| crystal | system | theory | remark | initial-state O 1s binding-energy shift (relative to its element's mean in the defect-free film) [eV] | initial-state O 1s binding-energy shift (relative to the same atom without the defect) [eV] |
|---|---|---|---|---|---|
| amorphous In-Ga-Zn oxide (In:Ga:Zn = 1:2:1) | O atom (bonded to 1 In and 2 Ga; 1.59 Å from the defect) at interstitial H (charge -1; as a hydroxyl; nearest metals Ga at 2.5 Å, Ga at 2.6 Å, Ga at 2.6 Å, In at 2.7 Å and Ga at 3.4 Å) | r2SCAN | not checked against measurements; a learned potential made the glass; metals trap two of the electrons, and in HSE06 such forms are almost never as stable as charge +1; includes a lasting rearrangement of the glass; without the cell's charged background, about 0.2 eV higher per unit of positive charge; with the core hole its sign may differ | 0.36 | 0.45 |